Calculated properties

crystal, case, method, remark, result
"hydroxylated In₂O₃ (bixbyite) (111), 3.4 bridging OH/nm^2", "reaction O-H* + MoO2Cl2 → O-MoO2Cl* + HCl (first ligand exchange), in-plane supercell area 1.78 nm²", r²SCAN+rVV10, this method missed its lab check on barriers; a more strongly bound state lies off this path, "activation barrier from the adsorbed state 0.75 eV; energetic span δE, max(E_j − E_i) with state j after state i, desorption included 0.97 eV"
unpassivated Rh(111) surface, "reaction AlMe3 → AlMe2* + Me* (dissociative adsorption), in-plane supercell area 0.99 nm²", r²SCAN+rVV10, this method missed its lab check on barriers; r2SCAN+rVV10's magnetism here may be an artefact, activation barrier from the adsorbed state 0.01 eV; ΔE‡ measured from the infinitely separated reactants -2.59 eV; reverse activation energy 0.04 eV
otherwise H-covered 4H-SiC(000-1) with bilayer steps, "reaction CH3* + H* → CH4(g) (recombinative desorption) at an atom of a step's edge and a top atom bonded to it (Si-CH3 and C-H), 2.62 nm² cell", r²SCAN+rVV10, this method missed its lab check on barriers, activation energy E_a 3.38 eV; reverse barrier from the adsorbed products 0.99 eV
Si(100)-2×1 slab with one OH on every dimer atom on one side of the row and one H on every dimer atom on the other, "reaction O-H* + AlCl3 → O-AlCl2* + HCl (first ligand exchange), A_cell = 1.18 nm²", HSE06-D3(BJ)//r²SCAN+rVV10 with a CCSD(T) cluster correction, r2SCAN+rVV10 missed its lab check on barriers, E_a (from the adsorbed state) 1.07 eV; energy of the activated complex with the isolated reactants taken as zero -0.99 eV; reverse barrier from the adsorbed products 0.69 eV
CH₂-bridged OSG (SiCOH) with CH₂ at 25% of the bridging sites (modeled as Si₃₂C₁₆O₄₈H₃₂), "reaction Si-O + HBr → Si-Br + H-O of one molecule with one Si-O bond, for the bond with the lowest-lying transition state identified", rev-vdW-DF2 on r²SCAN+rVV10 geometries, "barely checked against measurements; the glass is a bond-switching model; probably about 0.2 eV too low, to judge by coupled cluster on molecules; the attacked bond doesn't fully break", activation energy E_a from the lowest-energy pre-reaction state at the bond 1.00 eV
clean GaAs(110) surface, "reaction PH3(g) → PH2* + H* (dissociative adsorption; PH2 goes to the Ga atom and H to the As atom) at two top atoms that surface each other across a trough (bare Ga and bare As), in-plane supercell area 1.35 nm²", HSE06-D3(BJ)//r²SCAN+rVV10, r2SCAN+rVV10 missed its lab check on barriers, activation barrier from the adsorbed state 0.69 eV; ΔE‡ measured from the infinitely separated reactants -0.27 eV; reverse activation energy 0.15 eV
amorphous TiO₂ with 4.1 OH/nm², "reaction Ru(C6H6)(chd) → Ru(C6H6)* + chd (Ru(C6H6)(chd) = (benzene)(1,3-cyclohexadiene)ruthenium), in-plane cell area 1.46 nm²", HSE06-D3(BJ)//r²SCAN+rVV10, r2SCAN+rVV10 missed its lab check on barriers; a higher saddle may lie on the way; a lower path may exist; its electronic state is in doubt; one patch of a glass that a learned potential made, "E_a from the adsorbed state 1.48 eV; transition-state level, with the zero of energy at the separated reactants 0.17 eV"
amorphous Al₂O₃ with 7.2 OH/nm², "reaction O-H* + Ti(NMe2)4 → O-Ti(NMe2)3* + HNMe2 (Ti(NMe2)4 = tetrakis(dimethylamido)titanium), in-plane cell area 1.11 nm²", ωB97M-V//r²SCAN+rVV10, r2SCAN+rVV10 missed its lab check on barriers; one patch of a glass that a learned potential made; other bonds change too; the slab has a lower form, "E_a from the adsorbed state 0.49 eV; transition-state level, with the zero of energy at the separated reactants -1.22 eV"
α-cristobalite SiO₂(101) surface with 4.9 single silanols/nm², "etch step (*O)2SiF2 + HCOOH(g) → (*O)SiF2(OCHO) + *OH (HCOOH breaking the Si-O back bond; once the site has reacted with 1 HF), A_cell = 1.63 nm²", HSE06-D3(BJ)//r²SCAN+rVV10 with a ωB97M-V cluster correction, r2SCAN+rVV10 missed its lab check on barriers; a higher saddle may lie on the way, "energy barrier from the adsorbed reactants to the transition state 0.81 eV; transition-state energy minus the sum of the isolated reactant energies 0.17 eV; reverse activation energy 0.07 eV; effective activation energy E_a,eff (greatest rise from any state to any later state) 0.92 eV"
Mo(110) with 0.9×10¹⁴ cm⁻² O adsorbed on the terrace, "etch step *MoO + *O → MoO2(g) (the Mo is an adatom, and takes O from the terrace), 1.12 nm² slab cell", rev-vdW-DF2//r²SCAN+rVV10, not checked against measurements; a higher saddle may lie on the way; its electronic state is in doubt; other bonds change too, energy barrier 0.49 eV; reverse barrier from the adsorbed products 0.41 eV
a-Si₃N₄ surface bearing 4.3 NH₂ groups and 4.3 NH groups per nm², "reaction N-H* + butanal → N-(butanal·H)*, in-plane cell area 1.16 nm²", ωB97M-V//r²SCAN+rVV10, r2SCAN+rVV10 missed its lab check on barriers; its edge-sharing tetrahedra may be unusually reactive; one patch of a glass that a learned potential made; the slab has a lower form, "E_a from the adsorbed state 0.92 eV; transition-state level, with the zero of energy at the separated reactants 0.17 eV"
amorphous SiBCN with 8% H (modelled as Si28B24N54C8H10), "reaction Si-N + HF → Si-F + H-N of one molecule with one Si-N bond, at the bond with the lowest transition state found", rev-vdW-DF2 on r²SCAN+rVV10 geometries, "barely checked against measurements; the glass is a bond-switching model; this glass's gap and easiest reactions may be those of defects; probably about 0.2 eV too low, to judge by coupled cluster on molecules; the molecule may have easier ways to react; the attacked bond doesn't fully break", activation energy E_a from the lowest-energy pre-reaction state at the bond 0.16 eV
otherwise H-covered Ge(110), "reaction SiCl4(g) → SiCl3* + Cl* (dissociative adsorption) at two bonded surface atoms (bare Ge and bare Ge), 1.36 nm² cell", HSE06-D3(BJ)//r²SCAN+rVV10 with a ωB97M-V cluster correction, r2SCAN+rVV10 missed its lab check on barriers, "activation barrier from the adsorbed state 0.67 eV; ΔE‡ measured from the infinitely separated reactants 0.17 eV; reverse activation energy 1.83 eV; ΔE‡_overall, largest rise from any state to a subsequent one 0.67 eV"
otherwise H-terminated GaN(0001) under −1.5% in-plane strain, "reaction CH3* + H* → CH4(g) (recombinative desorption) at two neighbouring top atoms (Ga-CH3 and Ga-H), θ_H = 0.75 ML, cell area 1.02 nm²", RPBE//r²SCAN+rVV10, r2SCAN+rVV10 missed its lab check on barriers, activation energy E_a 2.36 eV; reverse barrier from the adsorbed products 0.64 eV
clean Ge(001)-2x1, "reaction SiH4(g) → SiH3* + H* (dissociative adsorption; SiH3 goes to the Ge atom and H to the Ga atom) at the two atoms of one dimer (bare Ge and bare Ga), in-plane supercell area 2.56 nm²", r²SCAN+rVV10, this method missed its lab check on barriers, "activation barrier from the adsorbed state 0.71 eV; ΔE‡ measured from the infinitely separated reactants 0.39 eV; reverse activation energy 1.37 eV; ΔE‡_overall, largest rise from any state to a subsequent one 0.71 eV"
H-terminated Si₀.₅Ge₀.₅(100)-(2×1) surface with one H per dimer atom, "etch step (*Ge)(*Si)SiF2 + HF(g) + H2O(g) → (*Si)SiF3 + *GeH + H2O(g) (HF breaking the Si-Ge back bond, with H2O as the proton's relay; once the site has reacted with 1 HF), starting bonds around one Si of the site, in Å: r(Si–F) = 1.60 and 1.60, r(Si–Si) = 2.35, r(Si–Ge) = 2.38, lateral cell area 1.22 nm²", r²SCAN+rVV10, this method missed its lab check on barriers; a lower path may exist; one random arrangement of the alloy, "intrinsic activation energy (relative to the adsorbed reactant) 1.06 eV; relative energy of the transition state, with the separated reactants as zero 0.21 eV; reverse barrier from the adsorbed products 1.40 eV"